* KTlPb2Br6 (#146), Bi_Pb center (site 1 of 2), 1/6 substitution: DFT (LDA) (remark: doubtful) total spin magnetic moment of the cell 0.490 μ_B, maximum atom-resolved spin moment 0.142 μ_B
* TeO3 (#167), Ru_Te center, 1/8 substitution: r²SCAN+SOC total spin magnetic moment of the cell 1.991 μ_B, maximum atom-resolved spin moment 1.251 μ_B, largest orbital moment magnitude on any atom 0.023 μ_B
* orthorhombic WO3 (#60), vanadium substituting for tungsten, 1/8 substitution: SCAN+rVV10 (remark: doubtful) total spin magnetic moment of the cell 0.334 μ_B, maximum atom-resolved spin moment 0.076 μ_B
* Cs2Al2As2O9 (P-1), Si substituting for As, 1 in 4: DFT-PBEsol total spin magnetic moment of the cell 1 μ_B, maximum atom-resolved spin moment 0.524 μ_B
* Y3Sc2InN6 (#164), N_i[0] center, 36 atoms/cell: SOGGA total spin magnetic moment of the cell 0.999 μ_B, maximum atom-resolved spin moment 0.183 μ_B
* HfWO5 (#6), V_W[0] center (site 2 of 2), 28 atoms/cell: DFT (r2SCAN) total spin magnetic moment of the cell 6.001 μ_B
* Sr3Ga3Si2SbO14 (P321), Cd substituting for Ga, 16.7% Cd: PBEsol+D3(BJ) total spin magnetic moment of the cell 0.999 μ_B, maximum atom-resolved spin moment 0.177 μ_B
* β-Ge3N4 (#176), Re_Ge center, 1/18 substitution: DFT-PBEsol total spin magnetic moment of the cell 1.003 μ_B
* CsSnGaF6 (#1), Ga_i[0] center, 27 atoms/cell: DFT-PBEsol total spin magnetic moment of the cell 1 μ_B, maximum atom-resolved spin moment 0.104 μ_B
* TiVO4 (#26), v_V[0] center, 24 atoms/cell: r²SCAN+D3(BJ) total spin magnetic moment of the cell 1 μ_B, maximum atom-resolved spin moment 0.769 μ_B
* 2H-ZnSe, C_Se center, 1/18 substitution: DFT (LDA) (remark: doubtful) total spin magnetic moment of the cell 0.274 μ_B, maximum atom-resolved spin moment 0.090 μ_B
* BaTa2O6 (#162), Ru_Ta center, 25% Ru-doped: LAK total spin magnetic moment of the cell 3 μ_B, maximum atom-resolved spin moment 2.227 μ_B
* Cd2Zn2S3Se (Fmm2), Cu substituting for Zn, 10% Cu: DFT-PBEsol (remark: doubtful: the moment doesn't fit the electron count, so bands are partly filled on this k-mesh) total spin magnetic moment of the cell 0.765 μ_B, maximum atom-resolved spin moment 0.242 μ_B
* Cu2HgSnS4 (#121), As_Hg center, 1/4 substitution: hybrid DFT (HSE06) (remark: doubtful) total spin magnetic moment of the cell 0.250 μ_B, maximum atom-resolved spin moment 0.044 μ_B
* Al5As2Sb3 (#160), V_Al[0] center (site 1 of 5), 40 atoms/cell: DFT (r2SCAN) (remark: doubtful: the moment doesn't fit the electron count, so bands are partly filled on this k-mesh) total spin magnetic moment of the cell 1.219 μ_B, maximum atom-resolved spin moment 0.297 μ_B
* Rb2MnBr4 (#139), Se_Br center (next to 1 Mn), 1/16 substitution: hybrid DFT (HSE06) total spin magnetic moment of the cell 1 μ_B, maximum atom-resolved spin moment 4.629 μ_B